| formula | system | method | remark | mean domain-wall motion barrier (rigid planar wall, one step) [mJ/m²] |
|---|---|---|---|---|
| the 180° domain wall on (11-20) in wurtzite Al0.833Gd0.167N | the armchair inversion boundary, one random arrangement of 240 sites | r²SCAN+rVV10 | not checked against measurements; the path didn't fully converge | 245 |